{"compound": "Co3Cu2NiAl6", "space_group": "Pm", "method": "vdW-DF-C09", "remark": "doubtful: it includes the strain energy of another functional's geometry", "energy relative to the composition-weighted average of Co₅NiAl₆ and Cu₅NiAl₆ in their P2/m forms [meV per atom]": -13.24}